With DFT-r2SCAN, we obtain for a (001) film of HfTi2VO8 (about 10 Å thick (on the ordered crystal's own axes)) a workfunction of 5.82 eV. With optB88-vdW, we obtain for NiHfAs2(001) surface in No. 62 (6.5 Å thick film) a workfunction of 4.95 eV. With HISS, we obtain for CaSc2Zn9(100) surface in No. 12 (4.3 Å thick film) a workfunction of 3.84 eV. Calculations on LaSc2Al3(110) surface in No. 123 (4.9 Å thick film) with r²SCAN+SOC yield a workfunction of 3.08 eV. Calculations on TaNbWSi6(010) surface in No. 42 (8.0 Å thick film) with DFT-r2SCAN yield a workfunction of 4.32 eV. Calculations on LaYRuCu(110) surface in No. 216 (4.9 Å thick film) with DFT-HSE06 yield a workfunction of 2.66 eV. With DFT-r2SCAN, we obtain for the (110) surface of SrLa2 in I4/mmm (5.3 Å film) a workfunction of 2.56 eV. Calculations on the (101) surface of MoPt in P4/mmm (11.3 Å film) with DFT-PBEsol yield a workfunction of 5.15 eV. With N12, we obtain for V2MoMn(110) surface in No. 216 (4.2 Å thick film) a workfunction of 4.17 eV. With DFT-PBEsol, we obtain for a (11-20) film of SrNiSi2 (with a thickness of about 10 Å, orientation given in the ordered crystal's own axes) a workfunction of 3.43 eV. Calculations on LaZn2In(001) surface in No. 51 (23.0 Å thick film) with optB86b-vdW yield a workfunction of 3.62 eV. Calculations on the (100) surface of La2Sc2Bi2P in I4/mmm (12.1 Å film) with DFT-HSE06 yield a workfunction of 3.12 eV. Calculations on YTiIr2Al(100) surface in No. 119 (4.0 Å thick film) with DFT (LDA) yield a workfunction of 3.48 eV. With DFT-HSE06, we obtain for Y3RhPd2Sn3(10-10) surface in No. 189 (13.0 Å thick film) (remark: doubtful) a workfunction of 3.13 eV. Calculations on a (100) film of RuRh3 (~8 Å thick, outermost Ru replaced by Fe) with AM05 yield a workfunction of 4.68 eV. Calculations on CoNbGe2(100) surface in No. 129 (5.5 Å thick film) with DFT (LDA) yield a workfunction of 4.81 eV.